Simulation summary

Within rev-vdW-DF2, the (001) surface of rock-salt ThC [Fm-3m, #225] (7.9 Å thin film) is found to have an E_vac − E_F of 3.13 eV.
Within DFT (LDA), the (010) surface of InGaB2As4 [P1, #1] (7.4 Å thin film) is found to have an ionization potential of 5.14 eV.
Within DFT (LDA), a (10-10)-oriented slab of Zr6VGa2 (about 13 Å thick, orientation given in the ordered crystal's axes, with aluminum in place of the outermost gallium) is found to have an E_vac − E_F of 3.96 eV.
The (11-20) surface of SrNiH6 [R-3m, #166] (9.3 Å thin film) was studied in r2SCAN+rVV10, where its EA equals 3.50 eV.
Sc2ZrCo3 [P4/mmm, #123] was studied in DFT (PBEsol), where its C13 equals 82.08 GPa, its C33 equals 210.6 GPa, its C44 equals 53.40 GPa, its maximum site-projected spin moment equals 0.596 μB, its Poisson's ratio from the Hill-averaged bulk and shear moduli equals 0.303 and its longitudinal sound speed in the polycrystalline material equals 5.628 km s⁻¹.
Within DFT (r2SCAN), LiSr4Fe3O12 [Im-3m, #229] is found to have a density of states within about 0.4 eV of the Fermi energy of 0.323 states/eV per atom and a maximum site-projected spin moment of 2.591 μB.
Within hybrid DFT (HSE06), Ir substituting for Ca in titanite-type CaGe2O5 [C2/c] (1 in 4) is found to have a calculated maximum bandgap in the neighbourhood of the Fermi energy of 2.240 eV, a calculated electronic gap between occupied and empty levels of 2.240 eV, a total spin magnetic moment of the cell of 1 μB and a maximum site-projected spin moment of 0.614 μB.
Within DFT (r2SCAN), Y8Ge5Sn [I-4] is found to have a density of states within about 0.4 eV of the Fermi energy of 0.384 states/eV per atom.
Within DFT (PBEsol), Sr2CrNbO6 [Fm-3m, #225] (remark: not the ground state) is found to have a magnetic moment of 0.30 μ_B/atom.
Within DFT (r2SCAN), Fe substituting for Sn in ilmenite CdSnO3 [R-3] (1 in 8) is found to have a lattice parameter along the a axis of 5.441 Å, a unit-cell edge length c of 15.00 Å, an average distance from the dopant site to its 6 nearest neighbors of 1.972 Å and a volume change per atom of -1.407 %.
Mg3PtAu2 [P4/mmm, #123] was studied in PET-MAD-S 1.6 (machine-learned potential) (remark: without LO-TO splitting), where its maximum zone-center phonon frequency (no LO-TO splitting) equals 293 1/cm.
The (101) surface of IrRh4In5 [P4/mmm] (12.2 Å film) was studied in DFT (r2SCAN), where its E_vac − E_F equals 3.90 eV.
Neutral Se on the Te site (site 1 of 2) in WMoSSe2Te [P3m1, #156] (vs. pure elements, 48 atoms/cell) was studied in HSE06+D3(BJ) (remark: doubtful: it includes the strain energy of another functional's geometry), where its E_f equals -0.81 eV.
Within r2SCAN+SOC, Ta3Nb8 [C2/m, #12] is found to have a density of states within about 0.4 eV of the Fermi energy of 1.355 states/eV per atom.
CaLa13Zr2 [Amm2] (close pair) was studied in DFT (r2SCAN) (remark: doubtful), where its pairwise interaction energy ΔE_int (positive = repulsive) equals -0.097 eV.
Within rev-vdW-DF2, SnGe5 [P21/m, #11] is found to have an atomic volume of 26.1 Å^3/atom.